Calculated properties

Calculations on Ge_{Ga} (5-fold site) in tetragonal Ga6La (No. 125) (sublattice concentration 1/24) with r2SCAN+SOC yield a density of states within about 0.4 eV of the Fermi energy of 0.218 states/eV per atom. Calculations on Na_{Sn} in cubic La2Sn2O7 (lanthanum stannate) (No. 227) (sublattice concentration 1/8) with PBEsol yield a cell spin magnetic moment of 3 μB and a maximum local spin moment of 0.319 μB. Measurements on PbTiO3 (P4mm) find an ionisation energy of 6.9 eV (valence band maximum relative to vacuum). With PBEsol, we obtain for the (010) face of monoclinic PbTiO3 (lead titanate) (No. 12) (3.8 Å thick) a VBM depth below vacuum of 5.5 eV. Calculations on Fe substituting for Ni (site 2 of 3) in WNi7 (P-6m2) (1 in 21) with PBEsol yield a substitution energy of 0.2 eV. Calculations on a neutral Fe-on-Ni antisite in Fe2CoNi (Cm) (36-atom cell) with r2SCAN+rVV10 yield a density of states within about 0.4 eV of the Fermi energy of 0.840 states/eV per atom, a spin polarization ratio near the Fermi energy of -66.91 %, a cell spin magnetic moment of 74.82 μB and a maximum local spin moment of 3.038 μB. With mBEEF, we obtain for the (100) surface of HgZn4S4Se (Imm2) (7.8 Å film) an E_vac − E_CBM of 4.2 eV. Calculations on a nanosheet of rhombohedral Ti2PSe2 (No. 166) (3-layer stack) with rVV10 yield a cleavage energy of 0.5 J/m2. Calculations on the (10-10) face of rhombohedral SnCdRb2Cl6 (No. 148) (8.7 Å thick) with rVV10 yield a VBM depth below vacuum of 6.4 eV. Calculations on Pt_{Ag} in tetragonal Sn2Cu2AgNi3 (No. 115) (sublattice concentration 1/4) with PBEsol yield a density of states within about 0.4 eV of the Fermi energy of 0.504 states/eV per atom. With optB88-vdW, we obtain for Ag4ZnCdAl2Te8 (C2) (remark: doubtful: it includes the strain energy of another functional's geometry) an alloy formation enthalpy from the I-4 parent compounds Ag2ZnAlTe4 and Ag2CdAlTe4 of 1.139 meV per atom. Calculations on tetragonal RhRuSr2Ge2 (No. 115) with r²SCAN yield a density of states within about 0.4 eV of the Fermi energy of 0.503 states/eV per atom. Calculations on Ti3CuZn2 (P4/mmm) with PBEsol (remark: without LO-TO splitting) yield a highest-frequency Γ mode without LO–TO splitting of 243 cm⁻¹. With r2SCAN+SOC, we obtain for the (110) face of tetragonal Au4ZrSc5 (No. 123) (9.4 Å thick) a density of states within about 0.2 eV of the Fermi energy of 0.873 states/eV per atom. Calculations on V_{Ba}⁰ in barite (barium sulfate) (48-atom simulation cell, with respect to the elemental phases) with r2SCAN+D3(BJ) yield an E_f of 12.7 eV. With PBEsol, we obtain for the (101) face of tetragonal GaZr4Si (No. 124) (6.2 Å thick) an E_vac − EF of 3.5 eV. Calculations on Sc5RuAu4 (P4/mmm) with PBEsol yield a B0 of 124 GPa. Calculations on a neutral Fe-on-Ge antisite in Fe6BGe2 (P-62m) (27-atom cell) with PBEsol yield a density of states within about 0.4 eV of the Fermi energy of 0.773 states/eV per atom, a spin polarization ratio near the Fermi energy of -28.12 %, a cell spin magnetic moment of 39.08 μB and a maximum local spin moment of 2.358 μB. Calculations on the (100) face of tetragonal AuNiBaP (No. 129) (7.7 Å thick) with PBEsol yield a theoretical Eg of 0.0 eV. With HISS, we obtain for the (010) surface of Sr2ZnNBi (P21/m) (4.2 Å film) a theoretical Eg of 1.0 eV. Calculations on C_{O} (6-fold site) in tetragonal BaZrO3 (barium zirconate) (No. 140) (x_C = 16.7%) with r²SCAN yield a lattice constant a of 5.912 Å, a lattice parameter c of 8.922 Å, an average bond length at the dopant site (2 nearest neighbors) of 2.326 Å and a per-atom volume change ΔV/V0 of 4.899 %. Calculations on the (10-10) face of hexagonal Ni3Sc2Si (No. 194) (8.6 Å thick) with r²SCAN yield a surface energy γ of 2.0 J/m2. With PBEsol, we obtain for tetragonal Co3Cr (No. 123) a density of states within about 0.4 eV of the Fermi energy of 1.382 states/eV per atom, a spin polarization ratio near the Fermi energy of -16.51 % and a maximum local spin moment of 1.523 μB. Calculations on the (001) surface of Fe2Ir (Cmcm) (10.1 Å film) with HSE06 (remark: not the ground state) yield a theoretical Eg of 0.0 eV. With SCAN+rVV10, we obtain for a neutral Ni interstitial in La2Ni4AgP3 (P-4m2) (30-atom cell) a density of states within about 0.4 eV of the Fermi energy of 0.497 states/eV per atom.